compound  case  theory  remark  result
α-cristobalite SiO2(101) with 4.9 single Si-OH groups per nm²  reaction O-Zr(NMe2)3* + O3 → O-Zr(NMe2)2(NMeCH2-OOOH)* (oxidant's insertion; following O-H* + Zr(NMe2)4 → O-Zr(NMe2)3* + HNMe2; the grafted Zr is bonded to one O and one OH of the surface), 1.63 nm² surface cell  RPBE//r2SCAN+rVV10  not checked against measurements; a higher saddle may lie on the way; a lower path may exist; a spin crossing wasn't calculated; an electron probably moves on adsorption; its electronic state is in doubt; one determinant describes ozone poorly; other bonds change too; the starting surface has a lower form; the surface has already gained unpaired spins  E_a from the adsorbed state 0.74 eV
H-Ge(110) surface with each top Ge atom singly terminated  etch step (*Ge)(*GeH)2GeH + HF(g) + H2O(g) → (*GeH)2GeHF + *GeH + H2O(g) (HF breaking the Ge-Ge back bond, with H2O as the proton's relay), 1.36 nm² surface cell  r2SCAN+rVV10  this method missed its lab check on barriers  E_a (from the adsorbed state) 1.69 eV; TS energy relative to isolated reactants 0.98 eV; transition-state energy relative to the adsorbed products 0.88 eV; effective barrier (largest energy rise from an earlier to a later state along the pathway, including desorption) 1.69 eV
β-Si3N4(0001) with 6.0 NH2 and 6.0 NH per nm²  reaction N-H* + N-Sn(NMe2)3* → (N)2Sn(NMe2)2* + HNMe2 (later ligand exchange; following N-H* + Sn(NMe2)4 → N-Sn(NMe2)3* + HNMe2; the grafted Sn is bonded to one NH of the surface), 1.50 nm² cell  r2SCAN+rVV10  this method missed its lab check on barriers; may be largely strain  energy barrier 1.15 eV; transition-state energy relative to the adsorbed products 0.91 eV